1T-PdSe2 in P-3m1, neutral Pd vacancy, 27-atom cell by r²SCAN -> mean density of states in a window of roughly ±0.4 eV centred on E$_{F}$ 0.431 states/eV per atom
MnFeAlB2 in C2/m by MVS -> mean density of states in a window of roughly ±0.4 eV centred on E$_{F}$ 0.472 states/eV per atom, spin polarisation of the electronic states near the Fermi level -26.74 %, maximum spin magnetic moment on a single atom 2.219 μ_B